Simulation summary

HfS2 (P-3m1) with Nb replacing 2.08% of the Hf atoms, i.e. 3.1×10²⁰ Nb atoms per cm³, bulk layered crystal, periodic array of neutral dopants, at the undoped r2SCAN+rVV10 lattice, site symmetry 2/m, no spin-orbit coupling by TASK on r2SCAN+rVV10 geometries (remark: not checked against measurements; another form is close in energy, and other methods may prefer it) → M_tot per dopant 1 μ_B, μ(Nb) 0.71 μ_B, magnetic moment on the atoms neighboring Nb -0.04 μ_B
Fd-3m Si_(1−x)Mn_x with x = 1.56% (7.7×10²⁰ substitutional Mn atoms per cm³), periodic impurity array (q = 0), undoped r2SCAN latt. params., site sym. -43m, w/o SOC by LAK on r2SCAN geometries (remark: not checked against measurements) → M_tot per dopant 3 μ_B, μ(Mn) 3.58 μ_B, magnetic moment on the atoms neighboring Mn -0.36 μ_B